Computed values

At the r2SCAN + SOC level, p-type conduction in K3NO4 (potassium orthonitrate) (Pnma) (remark: The holes are so heavy that they may hop rather than move in bands, which the calculation assumes) shows an absolute Seebeck coefficient S(T = 300 K) at doping level N = 1e+18 cm⁻³ of 833 μV/K, an absolute Seebeck coefficient S(T = 300 K) at doping level N = 1e+19 cm⁻³ of 634 μV/K, an absolute Seebeck coefficient S(T = 300 K) at doping level N = 1e+20 cm⁻³ of 436 μV/K and an absolute Seebeck coefficient S(T = 300 K) at doping level N = 1e+21 cm⁻³ of 235 μV/K.
According to HSE06 + SOC, p-type conduction in La3SbO3 (C2/m) has an absolute Seebeck coefficient S(T = 300 K) at doping level N = 1e+18 cm⁻³ of 535 μV/K, an absolute Seebeck coefficient S(T = 300 K) at doping level N = 1e+19 cm⁻³ of 339 μV/K, an absolute Seebeck coefficient S(T = 300 K) at doping level N = 1e+20 cm⁻³ of 162 μV/K and an absolute Seebeck coefficient S(T = 300 K) at doping level N = 1e+21 cm⁻³ of 36 μV/K.